WMoS2Te2 (Pm)
functional: rev-vdW-DF2
onset of strong absorption (10 per μm): 1.473 eV
reflectance at 589 nm: 44.22 %
refractive index at 589 nm: 4.602
extinction coefficient at 589 nm: 1.271
refractive index at 193 nm: 1.468
extinction coefficient at 193 nm: 2.156

InAlNSb (P3m1), neutral N vacancy defect (next to 1 Al), 32 atoms/cell
functional: DFT-PBEsol
density of states within about 0.4 eV of the Fermi level: 0.234 states/eV per atom